DFT results

bare monoclinic HfO$_2$($\bar{1}$11) slab, one impact of a neutral 25 eV Br atom, incident at 90° to the surface plane, undeflected path 0.80 Å from O and 1.59 Å from Hf, respectively 1.2 and 1.2 Å beneath the highest host atom, depth positive below that atom, target temperature 0 K
functional: r2SCAN molecular dynamics
remark: one trajectory, not a mean
ΔPE at 1.2 fs: -0.14 eV
ΔPE at 9.2 fs: -0.32 eV
ΔPE at 17.3 fs: -0.57 eV
ΔPE at 25.3 fs: -0.29 eV
ΔPE at 33.5 fs: 2.43 eV
ΔPE at 43.7 fs: 9.80 eV

amorphous oxide of Ga and Zn in the atomic ratio 1:1, O atom (bonded to 3 Ga; 2.89 Å from the defect) at an O vacancy holding two H (charge +2; as one H on metal and a hydroxyl; the missing O was bonded to 2 Ga and 1 Zn; nearest metals Zn at 1.7 Å, Ga at 1.8 Å, Ga at 3.0 Å, Ga at 3.1 Å and Ga at 3.6 Å)
functional: r2SCAN
remark: such values missed their lab check; a learned potential made the glass; includes a lasting rearrangement of the glass
nuclear quadrupole coupling constant C_Q of ¹⁷O: 5.22 MHz
η$_Q$: 0.17

amorphous oxide of In and Zn in the atomic ratio 1:1, nearest metal to an H on metal at interstitial H (charge -1)
functional: LAK ΔSCF on r2SCAN geometries
remark: not checked against measurements; a learned potential made the glass; some sites aren't minima in HSE06; some sites include a lasting rearrangement of the glass; most sites probably have a lower form
1σ width of the In 3d core-level shift (CLS) distribution for the 11 sites where that species is In: 0.28 eV

CuCl$_2$(001) slab, reaction Cu* + 2 Cl* + 2 SMe2(g) → Cu vacancy + CuCl2(SMe2)2(g) at a top Cu atom (originally bonded to 4 Cl), 1.67 nm² surface cell
functional: r2SCAN+rVV10
remark: not checked against measurements; a lower magnetic state may exist
energy of the overall reaction per atom removed: 1.31 eV

anatase titanium(IV) oxide, complex formed by aluminum at the titanium position and hydrogen at an interstitial site (Al$_{Ti}$–H$_{i}$), charge +1, spin 1/2, about Cs symmetry, nucleus: Ti with 6 O at 1.87 to 2.35 Å, 2.35 Å from the atom with the most spin
functional: r2SCAN on HSE06 geometries
remark: a lower, rearranged state exists
C$_Q$(⁴⁷Ti): 33.5 MHz
spin density integrated over the atom's Voronoi cell: -0.009 electrons

clean TiN(100) surface, C atom (bonded to 3 H and C) of intact adsorbed RuCpEt(CO)2, θ = 0.86 nm⁻²
functional: r2SCAN on r2SCAN+rVV10 geometries
ground-state Bader charge of C: 0.13 e

Ta$_2$N (tantalum heminitride) (P$\bar{3}$1m), Ir solute, rich limits from the elemental reference phases or the onset of spontaneous vacancy formation, neglecting secondary compound phases
functional: r2SCAN
remark: this method missed its lab check
equilibrium activation energy for diffusion by the Ta vacancy mechanism, relative to its most stable site (Ta-rich limit): 5.36 eV
equilibrium activation energy for diffusion by the Ta vacancy mechanism, relative to its most stable site (N-rich limit): 3.82 eV

InAl$_3$As$_4$ (indium aluminum arsenide) (P$\bar{4}$3m), potassium at an interstitial site (K$_{i}$), chemically ordered alloy
functional: HSE06
remark: this charge state isn't settled
nearest-neighbour K–As distance, charge state -1: 2.81 Å